Calculated properties

At the r2SCAN+rVV10//rev-vdW-DF2 level, the conversion of adsorbed CHCCHCCH and adsorbed oxygen into adsorbed CHCCHCC and adsorbed OH on Ir(100) (remark: the same calculation in rev-vdW-DF2 missed its lab check) shows an activation barrier from the separately adsorbed reactants of 0.96 eV.